Calculated properties

PET-OMAD-S (machine-learned potential) gives Mg6Ir2Rh (space group P-3m1) a formation enthalpy of -0.28 eV/atom. optB88-vdW gives a neutral Bi-site vacancy (VBi) in LiSrBi (space group Pnma) (24-atom cell, from the pure elements) (remark: doubtful: it includes the strain energy of another functional's geometry) a formation enthalpy of 3.88 eV. DFT-r2SCAN gives a (110) film of Ta2AuAl (about 8 Å thick, with In for the outermost Al) an electronic density of states near the Fermi level (within about 0.2 eV) of 0.668 states/eV per atom. DFT-HSE06 predicts that Ga substituting for Al (GaAl) (site 2 of 4) in InAl4PAs4 (space group Imm2) (1 in 20) (remark: doubtful: it includes the strain energy of another functional's geometry) has a substitution energy of 0.36 eV.